formula & symmetry & case & functional & remark & result \\
\hline
monoclinic ZrO2 & - & sulfur dopant on an oxygen site, charge +3, spin 1/2, on the O site with 3 Zr at a mean 2.09 Å, about C1 symmetry, nucleus: O with 4 Zr at 2.07 to 2.30 Å, 2.61 Å from the atom with the most spin & DD-PBE0 on HSE06 geometries & this charge is never the stable one & ¹⁷O isotropic hyperfine coupling constant -4.75 MHz; ¹⁷O anisotropic hfi parameter (A∥ − a)/2 -2.65 MHz; quadrupolar coupling constant χ of oxygen-17 -1.31 MHz; atomic spin population (Voronoi partitioning) 0.016 electrons \\
bare TiN(100) & - & ordered monolayer of the phosphonic acid C6H6F9O3P (R-PO(OH)2 → RPO3H* + ½ H2, R = 1H,1H,2H,2H-perfluorohexyl), 3.74 molecules per nm², 2 per cell & r2SCAN+rVV10 on rev-vdW-DF2 geometries & not checked against measurements & ΔE_rxn per molecule (vs uncoated surface + gas, negative if favourable) -3.93 eV; work function of the bare surface 2.78 eV \\
Si2N2O & Cmc21 & Bi on Si's site, net spin 0 μB at charge +1 and 1 μB at charge 0 & HSE06 & - & (1+/0) CTL above the VBM 1.90 eV; (1+/0) CTL below the CBM 4.70 eV \\
θ-TaN(0001), with a full layer of NH in the places of the next N & - & reaction N-H* + Hf(NMe2)4 → N-Hf(NMe2)3* + HNMe2 (first ligand exchange), 0.89 nm² cell & RPBE//r2SCAN+rVV10 & not checked against measurements; includes a rearrangement after desorption; its electronic state is in doubt & energy of desorption of the gaseous product -1.71 eV \\
oxidative addition Ru(tmm)(CO)2(g) + PH3(g) → RuH(PH2)(tmm)(CO)2(g) & - & tmm: trimethylenemethane & ωB97X-D3(BJ) & a species has a lower, rearranged form; a species is a high-lying triplet, not what would really form & charge on the ruthenium centre in the product by Hirshfeld partitioning 0.22 e \\
interstitial H near the Si(001)/Si2N2O interface & - & 1.3 Å into the Si from interface 2, bonded to 2 Si at charge +1 and to 1 Si at charge -1, EF at the Si VBM, vs. H2 molecules & HSE06 & one site in one model; not checked against measurements & E^f (q = +1) 0.19 eV; E^f (q = 0) 1.05 eV; E^f (q = -1) 1.62 eV \\
NbOI2-type monolayer NbOClI oriented with Cl above and I below & - & with the ferroelectric distortion removed, ferroelectric-phase lattice kept & r2SCAN & not checked against measurements & ΔE relative to the polar phase 44.66 meV per 8-atom cell \\
a 4-atom W cluster on bare monoclinic WO3(001) & - & - & r2SCAN+rVV10 & this method missed its lab check; reactions weren't searched for, so a lower one may exist & energy of the configuration with broken surface bonds relative to the lowest-energy intact one -0.63 eV \\
hydroxylated α-cristobalite SiO2(101) (single silanols, 4.9 OH/nm²) & - & band of the C-C stretch of CH2 bonded to C and O (mixed with the rock of CH2 bonded to C and O; one mode per cell) at the reacting site after the step O-HfCl3* + glycol → O-HfCl2(OCH2CH2OH)* + HCl (earlier: HfCl4 binds at O-H and loses Cl as HCl), cell area 1.6 nm² & PBEsol & another conformer than in r2SCAN+rVV10; the product may have lower forms & bond length averaged over the stretching bonds 1.510 angstrom \\
B1-phase GaN with Mg occupying 12.5% and Ge occupying 12.5% of cation sites & - & relaxed lattice parameters and positions (zero stress), one Ga36Mg6Ge6N48 SQS, no configurational averaging & r2SCAN+rVV10 & not checked against measurements & lattice constant a 4.216 angstrom \\
clean m-HfO2(-111) & - & S atom (in CH3S; bonded to C, and to 2 Hf of the surface; accepting an H bond from O) of reacted MeSH (split into CH3S (on Hf) and H (on O)), coverage 0.76 × 10¹⁴ cm⁻² & r2SCAN+rVV10 & other products may be lower & bond length d(S-C) 1.82 angstrom; shortest S–Hf_surf bond distance 2.60 angstrom; longest S–Hf bond length to the surface 3.12 angstrom; H-to-acceptor distance in the hydrogen bond received from oxygen 2.45 angstrom; vertical offset Δz from the highest non-H atom of the pre-adsorption surface 0.9 angstrom \\
Mo(110) with half a monolayer of O adsorbed at three-fold hollows in a (2×1) pattern & - & surface Mo atom (bonded to 2 O and 10 Mo, and to C of the adsorbate; 1.1 Å below the adsorbate-free surface's top heavy atom) beside intact adsorbed CF2, coverage 0.89 × 10¹⁴ cm⁻² & r2SCAN+rVV10 & - & minimum bond distance r_min(Mo–O) 2.07 angstrom; longest Mo–O bond length 2.08 angstrom; length of the shortest molybdenum–molybdenum bond 2.66 angstrom; longest Mo-Mo bond distance 3.18 angstrom; substrate–adsorbate bond distance d(Mo–C) 2.15 angstrom \\
beta-Si3N4 & P63/m & Hf on Si's site next to O on N's site, charge +1, on the N site with 3 Si at 1.73 Å, atom: N with 2 Si at 1.70 to 1.71 Å and 1 Hf at 1.97 Å, 2.0 Å from the defect & r2SCAN & - & ground-state q_Bader(N) -2.09 e; Bader charge difference Δq of N (defective minus pristine crystal) 0.22 e \\
HfZrO4 & Pc & oxygen vacancy defect neighboring a magnesium dopant on a hafnium site, polar orthorhombic phase, Hf and Zr in alternate (001) planes, charge +1, spin 1/2, on the O site with 2 Hf and 1 Zr at a mean 2.11 Å, about C1 symmetry, nucleus: O with 2 Zr at 2.15 to 2.26 Å and 1 Mg at 2.21 Å, with the most spin & HSE06 & this charge is never the stable one & principal component of A(¹⁷O) with the smallest absolute value 77.2 MHz; ¹⁷O HFC principal value Aii (second largest in magnitude) 78.8 MHz; ¹⁷O principal hyperfine coupling constant (largest in magnitude) -295 MHz; A_iso^core(¹⁷O) 106 MHz \\
amorphous Ga2O3 & - & Ga atom (bonded to 4 O at 1.82 to 1.87 Å) (the higher in coupling of 2 such), defect-free, quenched sample 8 & r2SCAN with semicore states & such values missed their lab check; a learned potential made the glass; the sign means little, as η is near 1 & gallium-71 quadrupolar coupling C_Q 21.5 MHz \\
(110)-oriented silicon in which every top surface atom carries one H atom & - & etch step (*Si)(*SiH)SiF2 + F2(g) → (*Si)SiF3 + *SiHF (F2 breaking the Si-Si chain bond; once the site has reacted with 1 HF), 1.25 nm² surface cell & RPBE//r2SCAN+rVV10 & not checked against measurements; the molecule's second half may instead land elsewhere or escape & reaction energy ΔEr (product relative to isolated reactants) -6.36 eV \\
ScF3(100) surface at a six-coordinate site & - & reaction Sc* + F* + SiI4(g) → ScI* + SiFI3(g) at a top Sc atom (originally bonded to 6 F), 1.62 nm² surface cell & rev-vdW-DF2//r2SCAN+rVV10 & not checked against measurements & reaction energy of the ligand's uptake -0.20 eV \\
ZnO in the flat-layer P6_3/mmc-type hexagonal structure (planarity imposed), cation sites 2.08% occupied by Zr and 2.08% vacant for charge neutrality & - & relaxed lattice parameters and positions (zero stress), one Zn46ZrO48 SQS, no configurational averaging & r2SCAN & not checked against measurements & lattice constant a 3.425 angstrom; lattice constant c 4.480 angstrom \\
shorted metal-ferroelectric-metal structure of Pca2_1 HfO2(001) with Ti-terminated TiN(111) as top and bottom electrodes & - & 8 cation planes thick, rock-salt TiN strained to fit the film, abrupt single-domain model, polarization counted from cubic fluorite, with 1/2 O added and 1/2 H added for each outermost cation at its top interface, polarized away from the top interface & PBEsol on r2SCAN+rVV10 geometries & the same calculation in HSE06 missed its lab check & Φn (P pointing away from the interface) 0.94 eV; electron barrier Φe at the interface with positive bound polarization charge 1.08 eV; hole barrier height for polarization directed away from the interface 3.45 eV; p-type SBH (polarization into the interface) 3.31 eV \\
Cu2Al3 & P-3m1 & free-standing 1.09 nm diameter [0001] nanowire, wire stoichiometry Al19Cu13, 32 atoms in the 1D unit cell & r2SCAN & - & electronic density of states at the Fermi energy, N(EF) 0.230 states/(eV atom) \\
bare Ni(111) substrate & - & ordered monolayer of the alkyne C20H38 (R-C≡CH → RCC* + ½ H2, R = octadecyl), surface density 3.85 molecules per nm², 1 in each cell & r2SCAN+rVV10 on rev-vdW-DF2 geometries & not checked against measurements; uncertain by about 0.2 μB & change in spin moment of the ferromagnetic slab upon adsorption -1.1 μB per molecule \\
Mo on 1L 1T-HfSe2 (one adsorbed atom) & - & - & rev-vdW-DF2 & the same calculation in r2SCAN+rVV10 missed its lab check on metal adatoms & energy of adsorption from the free atom (negative for stable adsorption) -3.785 eV \\
amorphous InGaO_x (In/Ga = 1/1) & - & O atom (neighbours Ga at 1.82 Å (which has 4 O), Ga at 1.86 Å (5 O), In at 2.09 Å (5 O)), non-defective cell, melt-quench realization 6, spectrum broadened by 1 eV, photon energies calibrated using the experimental ZnO peak & r2SCAN with a full core hole & such values missed their lab check; a learned potential made the glass & O K-edge absorption onset at a cross section of 0.25 Mb 532.89 eV; spectral centroid Ec of the oxygen K-edge absorption in the range 528 to 548 eV 538.55 eV; location of the 1st of 2 maxima in the O K-edge absorption cross-section 537.0 eV; O K-edge absorption peak energy (2nd of 2 peaks) 544.6 eV \\
reaction Al(CH3)3* → Al(CH3)2* + CH3* on Rh(211) precovered with 1.7 hfac per nm² & - & 1.78 nm² cell, hfac: hexafluoroacetylacetonate & rev-vdW-DF2 & the layer has a lower arrangement that the search missed; the layer rearranges into a higher form than its reference, and a lower one may exist; the search may have missed a lower arrangement of the layer & Al-C bond length in the transition state (breaking bond) 3.31 angstrom; magnitude of the TS imaginary frequency with the slab atoms held fixed 51 1/cm; q_ads(TS), net Bader charge 1.00 e; zero-point vibrational energy correction to the forward reaction barrier 0.00 eV \\
zincblende InP & F-43m & chromium dopant on an indium site, M_tot = 3 μ_B at q = 0, M_tot = 4 μ_B at q = -1 & HISS & such values missed their lab check & classical (Franck-Condon) emission energy for radiative electron capture at charge 0 0.82 eV; vertical absorption energy for exciting an electron from the defect at charge -1 to the conduction band 1.26 eV; vertical transition energy for radiative hole capture, initial charge state -1 0.47 eV; vertical photoionisation energy for hole release from charge state 0 0.91 eV \\
adsorbate-free Cu(111) & - & C atom (in CH3Cd; bonded to 3 H and Cd) of reacted CdMe2 (split into CH3Cd (on Cu) and CH3 (on Cu)), coverage 1.14 × 10¹⁴ cm⁻² & RPBE ΔSCF on r2SCAN+rVV10 geometries & not checked against measurements; other products may be lower; the hole is probably overscreened in this small cell; a charge-transfer final state, so the main line may lie higher & core-level C 1s binding-energy shift (relative to C bonded to 3 H and Cd in gaseous CdMe2, after adding the adsorbate-free surface's work function) -1.52 eV \\
interstitial F at the coincidence interface of B20 CoSi(001) with two sheets of graphene & - & most stable interstitial site, one solute atom per 0.77 nm², matched at 4:15 surface cells, rotated by 15°, graphene strained by 0.8% and -3% & r2SCAN+rVV10 & not checked against measurements; an idealized interface, with no sites tried inside the graphene; r2SCAN probably overstates its magnetism; may not be fully relaxed; the host has moments that may be an artifact; the interface was relaxed in a higher electronic state & segregation energy referenced to an interstitial site in bulk CoSi (negative values favor segregation) -5.83 eV \\
reaction SnCl4(PH3)(g) → SnCl4(g) + PH3(g) & - & - & CCSD(T)//ωB97X-D3(BJ) & not checked against measurements & BDE(0 K) 0.04 eV \\
InGaZnO4 in a low-density amorphous state at 5.53 g/cm³ & - & Zn atom (neighbours O at 1.86, 1.96 and 2.04 Å; nearest metal Ga at 2.76 Å; 2.26 Å from the defect) at an O vacancy with one H 2.6 Å away (charge 0; as H on metal; the missing O was bonded to 1 Ga and 3 Zn; the metals nearest to the vacant site are Ga at 2.0 Å, Zn at 2.3 Å, Zn at 2.6 Å, Zn at 2.8 Å and Zn at 3.3 Å) & HSE06 on r2SCAN geometries & not checked against measurements; a learned potential made the glass; the structure isn't a minimum in HSE06; it may ionize in a larger cell; the isotropic part lacks core polarization; this form is never the stable one in HSE06 & a_iso(⁶⁷Zn) 149 MHz; ⁶⁷Zn hyperfine tensor eigenvalue closest to zero 143 MHz; ⁶⁷Zn hyperfine coupling Ayy (intermediate-magnitude principal value) 144 MHz; largest-magnitude principal value of the ⁶⁷Zn hyperfine tensor 160 MHz \\
α-Al2O3 & R-3c & C on O's site next to Y on Al's site, charge 0, spin 1, about C1 symmetry, nucleus: O with 4 Al at 1.85 to 1.97 Å, 2.65 Å from the atom with the most spin & r2SCAN on HSE06 geometries & in a test radical the isotropic part was over 25% off the all-electron value & ¹⁷O isotropic hyperfine coupling constant -16.6 MHz; ¹⁷O anisotropic hfi parameter (A∥ − a)/2 -3.99 MHz \\
gaseous IrCp(CO)(NCMe) & - & name: (acetonitrile)(carbonyl)(cyclopentadienyl)iridium & binary-encounter-Bethe (BEB) theory on G0W0 levels//ωB97X-D3(BJ) & not checked against measurements & maximum total ionisation cross section by electron impact 29.0 Å²; electron energy at which the ionization cross section peaks 74 eV \\
bare Ge(100) in the p(2×2) buckled-dimer reconstruction & - & Mo atom (bonded to O and 4 Cl) of intact adsorbed MoOCl4, coverage 0.78 × 10¹⁴ cm⁻² & PBEsol ΔSCF on r2SCAN+rVV10 geometries & its lab check passed, but had no case like this; its calibration, in a metal, may not carry over; at best metastable, as a reacted form is lower; less sure, as electrons probably drifted into a level that the hole pulls down; less sure for a transition metal in a compound & Mo 3d5/2 BE (vs. E_vac of the adsorbate-free surface, one-point calibration to experiment) 234.73 eV \\